Calculated properties

fluorinated monoclinic HfO2(001) surface with 7.6 bridging F atoms per nm², surface Hf atom (bonded to 4 O and 2 F, and to Cl of the adsorbate; 0.9 Å below the adsorbate-free surface's top heavy atom) beside reacted SiCl4 (split into Cl3Si (on Hf and O) and Cl (on Hf)), coverage 0.95 per nm² by PBEsol ΔSCF on r2SCAN+rVV10 geometries (remark: its lab check passed, but had no case like this; one of several forms of this termination; the surface is metastable, as it has a lower form; other products may be lower; less sure for a transition metal in a compound) -> XPS chemical shift of Hf 4f7/2 from the substrate component 0.57 eV